Simulation summary

PBEsol gives Ca3S2Se in P-3m1 a theoretical VBM–CBM gap of 1.93 eV.